DFT results

crystal, system, theory, remark, result
"amorphous Ta2O5 with 4.7 OH per nm², carrying the product of Mo(CO)6 → Mo(CO)5* + CO", "H2 adsorbed, 1.27 nm² cell", transition-state theory on rev-vdW-DF2//r²SCAN+rVV10, not checked against measurements; one patch of a glass that a learned potential made; the slab has a lower form, "Arrhenius Ea for molecular desorption at 250 °C 0.01 eV; lg(k_des/s⁻¹), molecular desorption, T = 150 °C 12.5; lg(k_des/s⁻¹), molecular desorption, T = 250 °C 12.6; lg(k_des/s⁻¹), molecular desorption, T = 350 °C 12.6; lg(k_des/s⁻¹), molecular desorption, T = 450 °C 12.6"
clean TiN(100), "pyridine adsorbed, 1.16 nm² supercell", transition-state theory on optB88-vdW//r²SCAN+rVV10, not checked against measurements, "Arrhenius Ea for molecular desorption at 250 °C 1.04 eV; lg(k_des/s⁻¹), molecular desorption, T = 150 °C 5.8; lg(k_des/s⁻¹), molecular desorption, T = 250 °C 8.2; lg(k_des/s⁻¹), molecular desorption, T = 350 °C 9.8; lg(k_des/s⁻¹), molecular desorption, T = 450 °C 10.9"
amorphous HfO2 with 6.7 OH per nm², "tetrakis(dimethylamido)hafnium adsorbed on a full inhibitor layer of pyrrole (bound by pyrrole + OH* → C4H4N* + H2O; 3.3 per nm²), less one molecule per cell,, 1.19 nm² cell", transition-state theory on optB88-vdW//r²SCAN+rVV10, not checked against measurements; one patch of a glass that a learned potential made; with estimated vibrations, "Arrhenius Ea for molecular desorption at 250 °C 1.30 eV; lg(k_des/s⁻¹), molecular desorption, T = 150 °C 3.6; lg(k_des/s⁻¹), molecular desorption, T = 250 °C 6.6; lg(k_des/s⁻¹), molecular desorption, T = 350 °C 8.6"
clean (110) facet of W, "MoOF4 adsorbed on a full inhibitor layer of acetylacetone (enol) (bound by Hacac → C5H7O2* + ½ H2; 2.7 per nm²), less one molecule per cell,, 1.48 nm² supercell", transition-state theory on rev-vdW-DF2//r²SCAN+rVV10, not checked against measurements; its electronic state is in doubt; with estimated vibrations, "Arrhenius Ea for molecular desorption at 400 °C 3.90 eV; lg(k_des/s⁻¹), molecular desorption, T = 250 °C -19.1; lg(k_des/s⁻¹), molecular desorption, T = 400 °C -10.7; lg(k_des/s⁻¹), molecular desorption, T = 550 °C -5.4"
clean (111) facet of Cu, "SiH3(NSi2H6) adsorbed, 0.88 nm² supercell", transition-state theory on r²SCAN+rVV10, -, "Arrhenius Ea for molecular desorption at 250 °C 1.38 eV; log10 A (s⁻¹), molecular desorption, 250 °C 19.1; lg(k_des/s⁻¹), molecular desorption, T = 150 °C 2.7; lg(k_des/s⁻¹), molecular desorption, T = 250 °C 5.8; lg(k_des/s⁻¹), molecular desorption, T = 350 °C 7.9; lg(k_des/s⁻¹), molecular desorption, T = 450 °C 9.4"
a-Al2O3 with an OH site density of 7.2 sites/nm², "dicarbonyl(cyclopentadienyl)(ethyl)ruthenium adsorbed, 1.11 nm² supercell", transition-state theory on ωB97M-V//r²SCAN+rVV10, not checked against measurements; includes a surface proton's move; one patch of a glass that a learned potential made; the slab has a lower form, "Arrhenius Ea for molecular desorption at 250 °C 0.88 eV; lg(k_des/s⁻¹), molecular desorption, T = 150 °C 8.0; lg(k_des/s⁻¹), molecular desorption, T = 250 °C 10.0; lg(k_des/s⁻¹), molecular desorption, T = 350 °C 11.4; lg(k_des/s⁻¹), molecular desorption, T = 450 °C 12.3"
amorphous SiO2 with 4.1 OH per nm², "MoO2Cl2 adsorbed on a full inhibitor layer of pyridine (bound by pyridine → pyridine*; 2.1 per nm²), 1.45 nm² cell", transition-state theory on rev-vdW-DF2//r²SCAN+rVV10, not checked against measurements; one patch of a glass that a learned potential made; the slab has a lower form; with estimated vibrations, "Arrhenius Ea for molecular desorption at 400 °C 0.82 eV; lg(k_des/s⁻¹), molecular desorption, T = 250 °C 9.4; lg(k_des/s⁻¹), molecular desorption, T = 400 °C 11.2; lg(k_des/s⁻¹), molecular desorption, T = 550 °C 12.3"
"amorphous Si3N4, surface groups: 4.3 NH2/nm² + 4.3 NH/nm²", "dicarbonyl(cyclopentadienyl)(ethyl)ruthenium adsorbed on a full inhibitor layer of acetic acid (bound by AcOH + NH2* → C2H3O2* + NH3; 4.3 per nm²), less one molecule per cell,, 1.16 nm² supercell", transition-state theory on HSE06-D3(BJ)//r²SCAN+rVV10, not checked against measurements; one patch of a glass that a learned potential made; the slab has a lower form; with estimated vibrations, "Arrhenius Ea for molecular desorption at 250 °C 0.74 eV; lg(k_des/s⁻¹), molecular desorption, T = 150 °C 9.1; lg(k_des/s⁻¹), molecular desorption, T = 250 °C 10.8; lg(k_des/s⁻¹), molecular desorption, T = 350 °C 11.9"
"monoclinic ZrO2(-111), hydroxylated (4.5 bridging OH per nm²)", "MoO2Cl2 adsorbed on a full inhibitor layer of acetic acid (bound by AcOH + OH* → C2H3O2* + H2O; 4.5 per nm²), 1.33 nm² supercell", transition-state theory on rev-vdW-DF2//r²SCAN+rVV10, not checked against measurements; with estimated vibrations, "Arrhenius Ea for molecular desorption at 400 °C 1.29 eV; lg(k_des/s⁻¹), molecular desorption, T = 250 °C 6.2; lg(k_des/s⁻¹), molecular desorption, T = 400 °C 9.0; lg(k_des/s⁻¹), molecular desorption, T = 550 °C 10.8"
amorphous MoO3 with 4.1 × 10¹⁴ OH/cm² (model of Mo native oxide), "bis(cyclopentadienyl)dimethylhafnium adsorbed, 1.46 nm² supercell", transition-state theory on r²SCAN+rVV10, not checked against measurements; one patch of a glass that a learned potential made, "Arrhenius Ea for molecular desorption at 250 °C 0.79 eV; log10 A (s⁻¹), molecular desorption, 250 °C 18.1; lg(k_des/s⁻¹), molecular desorption, T = 150 °C 8.7; lg(k_des/s⁻¹), molecular desorption, T = 250 °C 10.5; lg(k_des/s⁻¹), molecular desorption, T = 350 °C 11.7; lg(k_des/s⁻¹), molecular desorption, T = 450 °C 12.6"
a-InGaZnO4 with an OH site density of 6.9 sites/nm², "butanethiol adsorbed, 1.16 nm² supercell", transition-state theory on HSE06-D3(BJ)//r²SCAN+rVV10, not checked against measurements; one patch of a glass that a learned potential made; the slab has a lower form, "Arrhenius Ea for molecular desorption at 250 °C 0.87 eV; lg(k_des/s⁻¹), molecular desorption, T = 150 °C 7.6; lg(k_des/s⁻¹), molecular desorption, T = 250 °C 9.6; lg(k_des/s⁻¹), molecular desorption, T = 350 °C 11.0; lg(k_des/s⁻¹), molecular desorption, T = 450 °C 11.9"
Si(100)-2×1 fully covered by H–Si–Si–OH dimers with the same orientation along the row, "MoO2Cl2 adsorbed, 1.18 nm² supercell", transition-state theory on r²SCAN+rVV10, not checked against measurements, "Arrhenius Ea for molecular desorption at 250 °C 0.84 eV; log10 A (s⁻¹), molecular desorption, 250 °C 18.1; lg(k_des/s⁻¹), molecular desorption, T = 150 °C 8.1; lg(k_des/s⁻¹), molecular desorption, T = 250 °C 10.0; lg(k_des/s⁻¹), molecular desorption, T = 350 °C 11.3; lg(k_des/s⁻¹), molecular desorption, T = 450 °C 12.2"